Simulation summary

With r2SCAN+rVV10, we obtain for Pt(MeCp)Me3 adsorbed on Ir(111), with a quarter layer of O in fcc hollows (2×2) (coverage 0.98 per nm², intact) a Bader charge on the adsorbate (net, positive for electron loss) of 0.35 e and a change in work function on adsorption (ΔΦ) of -1.61 eV.
With RPBE + dilute-defect thermodynamics, we obtain for a La antisite on the Al site (La_Al) in Al-La compound Al2La (Fd-3m, cubic) (remark: not checked against measurements) an E_f,eff (low T, stoichiometric composition) of 1.83 eV.
Calculations on cyclo[C(C(C)(CH3))CCHC(CH3)(O)CHCH]_ad + O_ad → cyclo[C(C(C)(CH2))CCHC(CH3)(O)CHCH]_ad + OH_ad on the (10-11) surface of Ru with r2SCAN+rVV10//rev-vdW-DF2 (remark: not checked against measurements) yield a reaction energy relative to isolated adsorbed species, without coadsorbate interactions of 0.33 eV.
Calculations on the step in which adsorbed NH3 and adsorbed F react to give adsorbed NH2 and adsorbed HF on Mo(321) with rev-vdW-DF2 yield a stretched N-H bond length in the TS geometry (bond breaking) of 1.55 Å, a H-F separation at the saddle point for the nascent bond of 1.06 Å, a magnitude of the TS imaginary frequency with the slab atoms held fixed of 257 cm-1, a total net Bader charge of the adsorbed species in the TS geometry of -0.64 e and a zero-point energy correction to the forward activation energy of -0.11 eV.
Calculations on an O atom (neighbours Ga at 1.85 Å (which has 4 O), In at 2.19 Å (6 O), In at 2.23 Å (6 O), In at 2.63 Å (6 O); 3.93 Å from the defect) at an O vacancy (charge +2; the missing O was bonded to 2 Ga and 1 Zn; nearest metals Ga at 2.3 Å, Zn at 2.4 Å, Ga at 2.4 Å, Ga at 3.1 Å and In at 3.5 Å) in a-InGaZnO4 with LAK with a full core hole on r2SCAN geometries (remark: such values missed their lab check; a learned potential made the glass) yield a ΔE_onset (O K-edge XAS, relative to the same atom without the defect) of 0.44 eV and a shift of the intensity-weighted mean energy of the O K-edge absorption vs. the same atom with the defect absent of -0.13 eV.
With transition-state theory on r2SCAN+rVV10, we obtain for tricarbonyl(trimethylenemethane)ruthenium adsorbed on a full inhibitor layer of (dimethylamino)trimethylsilane (bound by SiMe3(NMe2) + H* → SiC3H9* + C2H7N; 2.5 per nm²), less one molecule per cell, on amorphous HfO2 with 6.7 OH per nm² (1.19 nm² cell) (remark: not checked against measurements; one patch of a glass that a learned potential made; with estimated vibrations) an Ea(molecular desorption, 250 °C) in the Arrhenius rate law of 0.66 eV, a log10 of the attempt frequency for molecular desorption in s⁻¹ at 250 °C of 17.6, a lg(k_des/s⁻¹), molecular desorption, T = 150 °C of 9.6, a lg(k_des/s⁻¹), molecular desorption, T = 250 °C of 11.2 and a lg(k_des/s⁻¹), molecular desorption, T = 350 °C of 12.2.
Calculations on CO on TiN(111) with surface NH groups at full coverage in the next nitrogen lattice positions (coverage 1.08 per nm², intact) with r2SCAN+rVV10 (remark: an idealized termination; a bond of the surface opens) yield a Bader charge on the adsorbate (net, positive for electron loss) of 0.84 e and a change in work function on adsorption (ΔΦ) of 0.39 eV.
Calculations on a Sb substitutional on Si (Sb_Si) in beta-Si3N4 (P63/m, hexagonal) (charge -1, Sb relaxed off the site, like an interstitial beside a vacancy, no free-carrier scattering, 1e20 defects/cm³) with r2SCAN + T-matrix and Boltzmann transport (remark: this method missed its lab check on dopants that give free carriers; the defect's scattering is probably a little low; this method makes the pure crystal's conductivity far too high) yield an average phonon-defect scattering rate at 2 THz due to force-constant changes only of 1.1 ns⁻¹, an average phonon-defect scattering rate at 3 THz due to force-constant changes only of 16 ns⁻¹, an average phonon-defect scattering rate at 4 THz due to force-constant changes only of 18 ns⁻¹, an average phonon-defect scattering rate at 6 THz due to force-constant changes only of 190 ns⁻¹, an average phonon-defect scattering rate at 8 THz due to force-constant changes only of 170 ns⁻¹ and an average phonon-defect scattering rate at 12 THz due to force-constant changes only of 150 ns⁻¹.
With transition-state theory on ωB97M-V//r2SCAN+rVV10, we obtain for diethyl disulfide adsorbed on amorphous SiO2 surface bearing 4.1 OH groups per nm² (1.45 nm² cell) (remark: not checked against measurements; one patch of a glass that a learned potential made; the slab has a lower form) an Ea(molecular desorption, 250 °C) in the Arrhenius rate law of 0.94 eV, a lg(k_des/s⁻¹), molecular desorption, T = 150 °C of 5.7, a lg(k_des/s⁻¹), molecular desorption, T = 250 °C of 7.9, a lg(k_des/s⁻¹), molecular desorption, T = 350 °C of 9.3 and a lg(k_des/s⁻¹), molecular desorption, T = 450 °C of 10.3.
With r2SCAN meta-GGA, we obtain for oxygen vacancy in amorphous In–Ga–Zn–O (In:Ga:Zn = 2:1:3) (162-atom sample no. 7, Fermi level at the conduction band minimum, against ½O2) (remark: a learned potential made the glass; not checked against measurements) an E_form,min + E_mig (long-range), charge +2 of 3.30 eV.
With transition-state theory on rev-vdW-DF2//r2SCAN+rVV10, we obtain for the reaction Si-H* + Ru(C6H6)(chd) → Si-Ru(C6H6)(chd·H)* (Ru(C6H6)(chd) = (benzene)(1,3-cyclohexadiene)ruthenium) on H/Si(100)-(2×1) at one H per dimer atom (1.18 nm² cell, gas at 10 Pa) (remark: this method missed its lab check on sticking probabilities; a lower path may exist; the product can fall back, so it assumes a further step that takes 1 s; with estimated vibrations) a log10(net TOF / s⁻¹) at 150 °C, without competing reactions of -11.4, a log10(net TOF / s⁻¹) at 250 °C, without competing reactions of -11.1, a log10(net TOF / s⁻¹) at 350 °C, without competing reactions of -11.7 and a log10(net TOF / s⁻¹) at 450 °C, without competing reactions of -12.2.
Calculations on the coincidence interface of Ru(0001) with Ti(0001) (matched at 16:13 surface cells, rotated by 13.9°, Ti strained by 2.2% and 2.2%) with RPBE (remark: not checked against measurements; an idealized interface) yield a W_sep for cleavage within the Ru, interfacial Ru layer left on the interface of 3.63 J/m^2.
Calculations on [MoO4]²⁻(aq) + C3H4O4(aq) ⇌ [MoO3(C3H2O4)(H2O)]²⁻(aq) (ligand, in any protonation state: malonate) with r2SCAN-D4/SMD//B3LYP-D4 with 12 explicit outer waters (remark: not checked against measurements, and ωB97M-V/SMD's mean absolute error on binding constants is 1.8 log units) yield a log10(Keq) at T = 25 °C of 4.1.
Calculations on the gas-phase dissociation Ru(EtCp)Et⁺ → Ru(EtCp) + C2H5⁺ with ωB97M-V//ωB97X-D3(BJ) (remark: not checked against measurements) yield a dissociation energy at 0 K of 4.73 eV.
With DFT (PBEsol), we obtain for Sn substituting for Ni at the (110) twin boundary in MnP-type NiSi (1.47 solute atoms per nm²) (remark: not checked against measurements) a segregation energy at the most favourable site relative to the corresponding bulk NiSi site, negative if bound of -0.77 eV.
Calculations on gaseous Bi(NMe2) with r2SCAN-D4//PBE0-D3(BJ) (remark: a ground state's spin is unsure) yield a spin-state splitting EBS-singlet − E_triplet of 15.4 kJ/mol.
With a collision-limit estimate on PBE0-D3(BJ), we obtain for the gas-phase reaction [CaF2]2 → 2 CaF2 (remark: not checked against measurements) a log10 of the upper limit to the high-pressure-limit rate constant (s⁻¹) at 200 °C of -9.9, a log10 of the upper limit to the high-pressure-limit rate constant (s⁻¹) at 300 °C of -5.0 and a log10 of the upper limit to the high-pressure-limit rate constant (s⁻¹) at 400 °C of -1.6.
With HSE06 hybrid DFT, we obtain for a vacancy–F defect pair (V_Ge–F_i) in α-Ge (at the measured lattice, charge -2, spin 1/2, about C1 symmetry, nucleus: Ge with 4 Ge at 2.45 to 2.49 Å, 7.57 Å from the atom with the most spin) (remark: probably depends on the cell's size; sensitive to the k-mesh) a net spin within the atom's Voronoi cell of 0.032 electrons, an integrated s spin density inside the atomic PAW sphere of 0.003 electrons, a spin-up minus spin-down p occupation in the atom's PAW sphere of 0.016 electrons and a d contribution to the site's PAW-sphere spin magnetisation of 0.001 electrons.
Calculations on an O interstitial (O_i) in m-ZrO2 (charge +1, spin 1/2, about C1 symmetry, nucleus: Zr with 8 O at 2.10 to 2.30 Å, 2.19 Å from the atom with the most spin) with DD-PBE0 on HSE06 geometries (remark: this charge is never the stable one; the sign means little, as η is near 1) yield a ⁹¹Zr quadrupole coupling constant CQ of 33.2 MHz.
With r2SCAN on r2SCAN+rVV10 geometries, we obtain for reacted W(NtBu)2(NMe2)2 (turned into C12H31N4W (with H from the slab, on O)) on amorphous Al2O3 bearing 7.2 OH groups per square nanometer (coverage 0.45 per nm²) (remark: one small patch, and a learned potential made the glass; the surface is metastable, as it has a lower form; other products may be lower) a ΔVL on adsorption with respect to the adsorbate-free substrate of -0.65 eV.